When monoclinic Na15SrO(CN2)7(OH) (Cm) is calculated with derived from HSE06, and from the study of self-trapping (r2SCAN+rVV10, with the carrier's self-interaction removed), with any spin-orbit correction, the computed energy gap, corrected for any spin-orbit coupling, minus the depth of the self-trapped hole (STH) state measured from the VBM is 2.61 eV.

We ran derived from HSE06, and from the study of self-trapping (r2SCAN+rVV10, with the carrier's self-interaction removed), with any spin-orbit correction on cubic K3AsO3 (P2_13) and found that its computed energy gap, corrected for any spin-orbit coupling, minus the depth of the self-trapped hole (STH) state measured from the VBM is 2.87 eV.

We ran derived from HSE06, and from the study of self-trapping (r2SCAN, with the carrier's self-interaction removed), with any spin-orbit correction on monoclinic Hf10Ge9TeO40 (C2) and found that its computed energy gap, corrected for any spin-orbit coupling, minus the depth of the self-trapped hole (STH) state measured from the VBM is 1.85 eV.

We ran derived from HSE06, and from the study of self-trapping (r2SCAN, with the carrier's self-interaction removed), with any spin-orbit correction on Na6(BO4)(BO3) (P21) and found that its computed energy gap, corrected for any spin-orbit coupling, minus the depth of the self-trapped hole (STH) state measured from the VBM is 1.73 eV.

When triclinic ZnBe8(SeO5)(SeO4)8 (P1) is calculated with derived from HSE06, and from the study of self-trapping (r2SCAN, with the carrier's self-interaction removed), with any spin-orbit correction, the computed energy gap, corrected for any spin-orbit coupling, minus the depth of the self-trapped hole (STH) state measured from the VBM is 1.84 eV.

We ran derived from HSE06, and from the study of self-trapping (r2SCAN, with the carrier's self-interaction removed), with any spin-orbit correction on ferroelectric orthorhombic HfO2 and found that its computed energy gap, corrected for any spin-orbit coupling, minus the depth of the self-trapped hole (STH) state measured from the VBM is 4.42 eV.

We ran derived from HSE06, and from the study of self-trapping (r2SCAN, with the carrier's self-interaction removed), with any spin-orbit correction on triclinic TlGa5(OH)6F12 (P-1) and found that its computed energy gap, corrected for any spin-orbit coupling, minus the depth of the self-trapped hole (STH) state measured from the VBM is 1.24 eV.

We ran derived from HSE06, and from the study of self-trapping (r2SCAN, with the carrier's self-interaction removed), with any spin-orbit correction on orthorhombic Cs8(N3)7(OH) (Pmm2) and found that its computed energy gap, corrected for any spin-orbit coupling, minus the depth of the self-trapped hole (STH) state measured from the VBM is 2.54 eV.